Computed values

| Compound | Case | Method | Remark | Ti 2p3/2 binding energy (referenced to the Fermi level, calibrated to one measured line) [eV] |
|---|---|---|---|---|
| bare (001) surface of C54-TiSi2 | surface Ti atom (bonded to 8 Si, and to As of the adsorbate; level with the adsorbate-free surface's top heavy atom) beside intact adsorbed AsH3, surface concentration Γ = 0.64 nm⁻² | r2SCAN ΔSCF on r2SCAN+rVV10 geometries | its lab check passed, but had no case like this; the thin slab distorts; the surface is metastable, as it has a lower form; its calibration, in a metal, may not carry over; at best metastable, as a reacted form is lower | 453.73 |
| bare TiN(100) | surface Ti atom (bonded to 5 N, and to C of the adsorbate; 0.1 Å below the adsorbate-free surface's top heavy atom; one of 2 alike) beside the adsorbed product of the step RuCp2 → Ru(C5H5)* + C5H5*, coverage 0.86 per nm² | r2SCAN ΔSCF on r2SCAN+rVV10 geometries | its lab check passed, but had no case like this; its calibration, in a metal, may not carry over; the product may have lower forms | 454.92 |